Simulation summary

Formula  Symmetry  System  Method  Remark  Surface energy [J/m^2]
LaAu4AgGa2  R-3m  (11-20) surface, 8.9 Å film  DFT-r2SCAN  -  0.89
CoPt3  R-3m  (11-20) surface, 4.1 Å film  DFT-PBEsol  -  2.44
ThCs<sub>2</sub>I<sub>6</sub>  P-3m1  (10-10) face, 7.2 Å thin film  DFT-HSE06  -  0.05
L21 AlNi<sub>2</sub>V  -  (110) face, 8.1 Å thin film  DFT-PBEsol  -  2.17
MnSrCs<sub>2</sub>Br<sub>6</sub>  P-3m1  (10-10) face, 6.7 Å thin film  r2SCAN+rVV10  -  0.15
Ba2Cu2Se5Th  C2/m, No. 12  (010) face, film thickness 6.3 Å  r2SCAN+D3(BJ)-ATM  -  0.92
Hg<sub>2</sub>CdSeO<sub>6</sub>  P-1  (001) face, 13.9 Å thin film  HSEsol  doubtful: it includes the strain energy of another functional's geometry  0.27
TiZrSb<sub>2</sub>  P2<sub>1</sub>  (001) face, 11.0 Å thin film  DFT-HSE06  doubtful: it includes the strain energy of another functional's geometry  1.49
Zn<sub>2</sub>Zr<sub>3</sub>Sc<sub>2</sub>  R3m  (11-20) face, 9.5 Å thin film  HSE03  doubtful: it includes the strain energy of another functional's geometry  1.54
Cd<sub>4</sub>MgSeTe<sub>4</sub>  Cm  (010) face, 9.1 Å thin film  DFT-HSE06  -  0.26
CoTiGe  Pnma  (100) face, 9.2 Å thin film  DFT-PBEsol  -  2.39
Ni<sub>7</sub>Pd<sub>3</sub>  C2/m  (100) face, 19.1 Å thin film  MEAM (force field)  -  1.85